hexagonal ordered W0.75Mo0.25Se2 (P63/mmc, no. 194)
functional: LAK
remark: doubtful: it includes the strain energy of another functional's geometry
formation energy: -0.51 eV/atom